GGA-PBEsol gives BaHg3Mg2O6 (space group C2/m) (remark: without LO-TO splitting) a highest-frequency Γ mode without LO–TO splitting of 668 cm-1. TM predicts that Au2AsPS8 (space group P-4) has an atomic volume of 21.3 A^3/atom. Stillinger-Weber (force field) predicts that Hg2Cd2S2TeSe (space group Cm) (Cm order) has an atomic volume of 27.7 A^3/atom. HSE predicts that NbNi7 (space group P-6m2) has an elastic modulus C33 of 390.2 GPa, an elastic modulus C44 of 60.84 GPa, a Poisson's ratio (Hill) of 0.336, a polycrystalline longitudinal sound velocity of 5.911 km s⁻¹, a S-wave velocity of the polycrystalline material of 2.940 km s⁻¹ and an elastic-constant Debye temperature T_D of 439.0 K. HSE predicts that Sn2Ge3Si3 (space group Amm2) has a calculated minimum vertical band gap of 0.442 eV. EAM (force field) predicts that Ni4Pt5Ti (space group P4/mmm) has an incompressibility of 201 GPa. DFT-LDA predicts that TiNb2Si2 (space group P4/mbm) (-0.75% biaxial strain in the (001) plane) has a density of states within about 0.2 eV of the Fermi energy of 0.287 states/eV per atom. r²SCAN gives GaN4Sc2Y (space group P1) (P1 order with 54% unlike pairs) a ΔE_f of -1.56 eV per atom. r²SCAN predicts that Cl6MoTl (space group Fm-3m) has a crystal density of 2.571 g/cc, an average distance from each atom to its closest neighbor of 2.437 Å, a unit-cell parameter a of 10.98 Å and an average first-shell bond length around the Cl site of 2.334 Å. r²SCAN predicts that O6SnSr2Zr (space group C2/m) has an incompressibility of 163 GPa. GGA-PBEsol predicts that Pd2Te3 (space group R-3) has a ΔE_f of -0.36 eV per atom. HSE06+D3(BJ) predicts that Se2Te4Ti3 (space group P-3m1) (on the lattice of Zr3Se2Te4) has a density of states within about 0.2 eV of the Fermi energy of 0.293 states/eV per atom. HSE gives Cd3S2Te (space group Cm) (+3% biaxial strain in the (001) plane) a maximum first-shell bond length around sulfur of 2.681 Å and a strain along the (001) plane normal of -2.358 %. PET-OMat-S (machine-learned potential) gives CGaHf3 (space group Pm-3m) a lowest zone-center optical phonon frequency (negative if imaginary) of 103.9 cm-1. PET-OMat-S (machine-learned potential) gives Ca2PdIrIn (space group Pmmn) (Pmmn order with 100% unlike pairs) an atomic volume of 22.9 A^3/atom. MACE-MPA-0 (machine-learned potential) gives TaCoPt2Al4 (space group P4/mmm) an atomic volume of 14.5 A^3/atom.